Calculated properties

We ran r2SCAN+D4 on the (110) surface of S (space group Pa3̄) and found that its surface energy is 0.14 J/m2.
When CrF₅ (space group Pbcm) is calculated with r2SCAN+U+rVV10, the volume is 12.9 Å³/atom.
We ran DFT-HSE06 on ReMgN₃ (space group Ama2) and found that its calculated band gap is 2.60 eV.
When Al₄NiCo₂ (space group P4/mmm) is calculated with DFT-r2SCAN, the volume is 12.9 Å³/atom.
When BiTi₂CsTe (space group I4mm) is calculated with DFT-r2SCAN, the calculated band gap is 0.00 eV.
When SbB₂O₃F₃ (space group P2₁) is calculated with r2SCAN+rVV10, the formation energy is -2.55 eV/atom.
When Ir2FeGa (space group P42/mmc) is calculated with DFT-r2SCAN, the shear modulus is 89 GPa and the Young's modulus is 239 GPa.
We ran r2SCAN+U+rVV10 on Fe₉(OH)₂₇·5H₂O (space group P1) (remark: the magnetic order is undecided) and found that its largest atomic moment is 4.02 μB, its magnetisation is 0.10 T and its lead of parallel spins over the best other order is -107 meV per magnetic atom.
When In₂MgGeN₄ (space group I4̄2m) is calculated with DFT-r2SCAN, the density is 5.84 g/cm³, the energy above competing phases is 40 meV/atom and the cohesive energy is 4.07 eV/atom.
When Ga₂Fe₅Si (space group I4/mmm) is calculated with DFT-r2SCAN, the largest atomic moment is 2.62 μB, the magnetisation is 0.00 T, the size of the spin polarisation at Fermi level is 0.00 % and the lead of parallel spins over the best other order is -37 meV per magnetic atom.
We ran DFT-r2SCAN on Mn3Zn (space group P4/mmm) and found that its volume is 14.5 Å³/atom.
When YLa₃O₆ (space group P3̄m1) (nonmagnetic calculation) is calculated with DFT-r2SCAN, the density is 6.34 g/cm³ and the cohesive energy is 6.98 eV/atom.
When CsAgNO₃F (space group P6̄m2) is calculated with GW (G₀W₀@r2SCAN), the calculated band gap is 5.06 eV.
When Hf2Mn4InGa2C3 (space group Cmcm) is calculated with DFT-r2SCAN, the bulk modulus is 107 GPa.
We ran DFT-r2SCAN on VO₅P (space group Cc) and found that its density is 2.52 g/cm³, its energy above competing phases is 81 meV/atom and its cohesive energy is 5.53 eV/atom.
When GaZr2MoN5 (space group P1) (no spin) is calculated with DFT-r2SCAN, the volume is 12.5 Å³/atom.